Simulation summary

cubic cadmium sulfide (space group F-43m, no. 216), -0.5% uniaxial strain along [001] by Stillinger-Weber (force field) -> ΔE vs. the undeformed cell 0.172 meV per atom, longitudinal stress in uniaxial tension (+) or compression (−) -0.443 GPa